Calculated properties

| Formula | Symmetry | System | Theory | Remark | Result |
|---|---|---|---|---|---|
| CrF<sub>6</sub>GeIn | P3, No. 143 | -0.75% [11-20] uniaxial strain | rVV10 | - | lowest optical phonon at the zone centre (negative if imaginary) 53.82 cm⁻¹ |
| SbScSr | P4/nmm, No. 129 | - | GGA-PBEsol | doubtful | phonon-limited resistivity at 300 K 108.9 μΩ cm |
| FeNb<sub>2</sub>PtSn<sub>2</sub> | I-42d, No. 122 | +1.5% (100) biaxial strain | HSE | - | lowest optical phonon at the zone centre (negative if imaginary) 90.76 cm⁻¹ |
| SnSi3GeO9 | C2 | - | r²SCAN | - | highest zone-centre vibration of the computed cell 1107 cm⁻¹; energy of mixing from SnGe4O9 and SnSi4O9 in the C2 structure -27.09 meV/atom |
| As<sub>2</sub>Cs<sub>3</sub>Cu<sub>3</sub> | R-3m, No. 166 | - | TM | - | calculated band gap 1.28 eV |
| zinc-blende CdS | F-43m | -1.5% uniaxial strain along [111] | vdW-DF2 | - | energy relative to the unstrained cell 1.232 meV/atom; uniaxial stress, positive in tension -0.828 GPa |
| AgSSb | Pmn2<sub>1</sub>, No. 31 | - | GGA-PBEsol | - | elastic Debye temperature 172.3 K |
| AlF<sub>4</sub>Ga<sub>3</sub>S<sub>4</sub> | P3m1, No. 156 | - | rVV10 | - | lattice constant a 7.359 Å; lattice constant c 5.004 Å; density 3.116 g/cm³; mean distance to the nearest neighbour 1.946 Å |
| ordered In<sub>0.25</sub>Al<sub>0.75</sub> | C2/m, No. 12 | - | LDA | - | density of states within about 0.2 eV of the Fermi level 0.431 states/eV per atom; mean Fermi velocity 12.23 10⁵ m/s |
| Ce<sub>2</sub>O<sub>6</sub>PdZn | R-3, No. 148 | - | GGA-PBEsol | - | lowest optical phonon at the zone centre (negative if imaginary) -44.14 cm⁻¹ |
| lithium iodide | P-3m1, No. 164 | -1% [1-100] uniaxial strain | r2SCAN+D3(BJ) | - | lowest optical phonon at the zone centre (negative if imaginary) 47.12 cm⁻¹ |
| Al<sub>2</sub>CaLa<sub>2</sub> | Cmmm, No. 65 | - | HISS | - | calculated band gap 0.00 eV |